DFT results

bare (001) surface of C54-TiSi2, surface Si atom (bonded to Si and 4 Ti, and to Mo of the adsorbate; 0.1 Å below the adsorbate-free surface's top heavy atom) beside intact adsorbed MoOCl4, coverage 0.64 per nm² by r2SCAN+rVV10 (remark: the thin slab distorts; the surface is metastable, as it has a lower form; partly dissociated, with a bond stretched by over 18%; at best metastable, as a reacted form is lower) -> d_Si-Si 2.44 Å, smallest bonded Si–Ti distance 2.52 Å, maximum Si–Ti bond length 2.80 Å, surface–adsorbate Si–Mo bond length 2.50 Å